## Bi1 Ge1 Li1 Te3 in P3m1, No. 156, Sn_Bi, 1-in-4 replacement
DFT-r2SCAN results
unit cell dimension a: 4.294 Å
c-axis length: 10.74 Å
⟨dNN⟩ (dopant site, 6-fold coordination): 3.107 Å
relative change in volume per atom: -1.664 %

## ScPdP (scandium palladium phosphide) in P31m, No. 157, Au_Pd, 1-in-9 replacement
DFT-r2SCAN results
unit cell dimension a: 6.603 Å
c-axis length: 3.802 Å
⟨dNN⟩ (dopant site, 12-fold coordination): 2.858 Å
relative change in volume per atom: 0.637 %

## Cu4GaGe in Imma, Pt substituting for Cu (next to 7 Cu, 4 Ga and 1 Ge), 3.12% Pt
DFT-r2SCAN results
remark: doubtful: the cells may differ in a second way, such as a distortion that only some of them made, so their differences needn't come from the stated change
unit cell dimension a: 4.214 Å
b-axis length: 15.68 Å
c-axis length: 4.725 Å
⟨dNN⟩ (dopant site, 12-fold coordination): 2.650 Å
relative change in volume per atom: 1.133 %

## intermetallic Ba2MgAu, thin film exposing the (110) face, thickness t ≈ 8 Å (ordered-cell indices)
DFT-PBEsol results
unit cell dimension a: 5.668 Å
b-axis length: 8.559 Å
avg. NN distance rNN: 3.379 Å
out-of-plane distance between the outermost atoms: 5.825 Å

## Mg10LaPd2 in P-1
DFT-r2SCAN results
unit cell dimension a: 5.726 Å
b-axis length: 7.436 Å
c-axis length: 7.794 Å

## Rb2HgC4N4 in Fd-3m
DFT-HSE06 results
unit cell dimension a: 9.414 Å
c-axis length: 13.31 Å

## 1T-HfTe2 in P-3m1, Mg substituting for Hf, 1 in 9
r2SCAN+rVV10 results
unit cell dimension a: 3.977 Å
c-axis length: 6.705 Å
⟨dNN⟩ (dopant site, 6-fold coordination): 2.928 Å
relative change in volume per atom: -0.653 %

## Bi2 O6 S1 in C2/c, No. 15
DFT-r2SCAN results
unit cell dimension a: 14.24 Å
b-axis length: 4.223 Å
c-axis length: 8.187 Å

## ordered In0.2Ga0.2Al0.6As in Cm, No. 8
DFT-HSE06 results
unit cell dimension a: 13.50 Å
b-axis length: 4.075 Å
c-axis length: 9.988 Å
density: 4.442 g cm⁻³
avg. NN distance rNN: 2.473 Å
β (conventional cell): 119.5 °

## stannite BeCu2SnS4, Cl_S, 1-in-16 replacement
DFT-r2SCAN results
unit cell dimension a: 5.293 Å
c-axis length: 10.66 Å
⟨dNN⟩ (dopant site, 4-fold coordination): 2.603 Å
relative change in volume per atom: 1.930 %

## half-Heusler ScNiBi in F-43m, No. 216, Pb_Bi, 1-in-8 replacement
DFT-r2SCAN results
unit cell dimension a: 6.211 Å
⟨dNN⟩ (dopant site, 4-fold coordination): 2.699 Å
relative change in volume per atom: 0.076 %

## post-perovskite MgSiO3, Ag_Si, 1-in-6 replacement
DFT-PBEsol results
unit cell dimension a: 2.773 Å
b-axis length: 9.196 Å
c-axis length: 6.755 Å
⟨dNN⟩ (dopant site, 6-fold coordination): 2.043 Å
relative change in volume per atom: 5.323 %

## intermetallic Nb4W3 in R-3m, No. 166, Mo_Nb (next to 5 Nb and 3 W), 1-in-16 replacement
DFT-r2SCAN results
unit cell dimension a: 4.568 Å
c-axis length: 19.56 Å
⟨dNN⟩ (dopant site, 8-fold coordination): 2.768 Å
relative change in volume per atom: -0.437 %

## intermetallic Fe3Co4 in I4/mmm, No. 139
DFT-r2SCAN results
unit cell dimension a: 2.831 Å
c-axis length: 19.82 Å

## As1 Cd1 Ge1 P1 in Cc, No. 9
DFT-r2SCAN results
unit cell dimension a: 8.303 Å
b-axis length: 8.310 Å
c-axis length: 6.867 Å

## intermetallic RhCoZnGa in F-43m, No. 216, In_Ga, 1-in-8 replacement
DFT-r2SCAN results
unit cell dimension a: 5.877 Å
⟨dNN⟩ (dopant site, 8-fold coordination): 2.617 Å
relative change in volume per atom: 1.644 %

## CaLa2Si2 (calcium lanthanum silicide) in P4/mbm, No. 127, Ge_Si, 1-in-12 replacement
DFT-r2SCAN results
unit cell dimension a: 7.822 Å
c-axis length: 4.536 Å
mean nearest-neighbor distance dNN of the dopant site: 2.479 Å
relative change in volume per atom: 0.187 %

## 2H-CuGaO2
DFT-PBEsol results
unit cell dimension a: 2.974 Å
c-axis length: 11.43 Å

## L12 VPd3, K_V, 1-in-8 replacement
DFT-PBEsol results
unit cell dimension a: 3.865 Å
⟨dNN⟩ (dopant site, 12-fold coordination): 2.859 Å
relative change in volume per atom: 2.216 %

## As2 Ga7 N2 P3 in P1, No. 1
DFT-r2SCAN results
unit cell dimension a: 3.715 Å
b-axis length: 6.424 Å
c-axis length: 11.04 Å

## ordered In0.5Ga0.5S in I4/mcm, No. 140
DFT-r2SCAN results
unit cell dimension a: 7.891 Å
c-axis length: 5.908 Å

## intermetallic Co9Ag7 in P3m1, No. 156, Ru_Co (site 2 of 9), 3.7% Ru doping
DFT-PBEsol results
unit cell dimension a: 2.660 Å
c-axis length: 34.82 Å
⟨dNN⟩ (dopant site, 12-fold coordination): 2.715 Å
relative change in volume per atom: 0.182 %

## ordered Ga0.75Al0.25As in R3m, No. 160, Si_Al (site 2 of 2), 1-in-6 replacement
DFT-r2SCAN results
unit cell dimension a: 4.022 Å
c-axis length: 78.21 Å
⟨dNN⟩ (dopant site, 4-fold coordination): 2.402 Å
relative change in volume per atom: 0.138 %

## intermetallic Ti2Ir in I4/mmm, No. 139
DFT-r2SCAN results
unit cell dimension a: 3.066 Å
c-axis length: 9.763 Å